Simulation summary

LAK ΔSCF on r2SCAN geometries gives the nearest metal to an H on metal at an O vacancy holding one H (charge +1) in melt-quenched amorphous InGaZnO4 (quench rate 3 K/ps) (remark: not checked against measurements; a learned potential made the glass; without the cell's charged background, about 0.2 eV higher per unit of positive charge; most sites include a lasting rearrangement of the glass) a core-level Ga 2p binding-energy shift (relative to its element's mean in the defect-free film, mean over 9 sites where that is Ga) of 0.19 eV, a core-level Ga 2p binding-energy shift (relative to its element's mean in the defect-free film, lowest of 9 sites where that is Ga) of -0.09 eV and a core-level Ga 2p binding-energy shift (relative to its element's mean in the defect-free film, highest of 9 sites where that is Ga) of 0.48 eV. r2SCAN ΔSCF gives Vac(O)–N(O) in monoclinic gallia (charge +1, on the Ga site with 4 O at 1.84 to 1.87 Å, the O site with 4 Ga at 1.87 to 2.08 Å and the O site with 4 Ga at 1.87 to 2.08 Å, atom: Ga with 4 O at 1.87 to 2.17 Å and 1 N at 1.94 Å, 1.9 Å from the defect) (remark: such values missed their lab check, which had only other elements) a core-level Ga 2p binding-energy shift (relative to the same site in the perfect crystal) of 0.19 eV, a core-level Ga 2p binding-energy shift (relative to the mean over Ga's sites in the perfect crystal) of 0.15 eV, an initial-state part of the Ga 2p shift (relative to the same site in the perfect crystal) of 0.36 eV and a final-state (screening) part of the Ga 2p shift (relative to the same site in the perfect crystal) of -0.17 eV.